- CsRbCdSiSe4 (space group Pca21): HSE06 theoretical least direct gap 3.04 eV